First-principles data

With LDA, we obtain for AuAl in Pnma an average DOS within approximately ±0.2 eV of the Fermi level of 0.230 states/eV per atom.
Calculations on Ti3Zn2NiInAl2 in Amm2 with r2SCAN yield an average DOS within approximately ±0.2 eV of the Fermi level of 0.643 states/eV per atom.